DFT results

Within r²SCAN, In2AlGaN3P [Cm] is found to have a ⟨d_NN⟩ (P site, 4-fold coordination) of 2.352 Å.